With hybrid DFT (HSE06), we obtain for an N vacancy near the interface of Si3N4 on the polar faces of Al0.25Ga0.75N (0.8 Å into the Al0.25Ga0.75N from interface 2, the N face, (000-1), of Al0.25Ga0.75N against Si3N4, at a site bonded to 3 Ga + 1 Si) (remark: one site in one model; this method missed its lab check) a vertical level above valence band of Al0.25Ga0.75N (charge +1 to 0) of 3.74 eV, a relaxation energy after the vertical transition (charge +1 to 0) of 0.88 eV, a vertical level above valence band of Al0.25Ga0.75N (charge 0 to +1) of 1.98 eV, a relaxation energy after the vertical transition (charge 0 to +1) of 0.88 eV and a mass-weighted displacement ΔQ between the charge states (+1/0) of 3.6 amu^½ Å.